Calculated properties

Calculations on Ni4Zn3Ge (Im-3m) with r2SCAN meta-GGA yield a redness a* less yellowness b* of -21.

With r2SCAN+U, we obtain for fluorite-type magnesium difluoride a net moment of 0.00 μB/atom.

With r2SCAN meta-GGA, we obtain for ThCr2Si2-type LuIr2Si2 (I4/mmm) a volume of 16.0 Å³/atom.

Calculations on orthorhombic LiYGe (Pnma) with r2SCAN meta-GGA yield a volume of 20.2 Å³/atom.